Simulation summary

hybrid DFT (HSE06) run on K3CeNp2Te6 in C2/m finished: computed band gap = 1.5 eV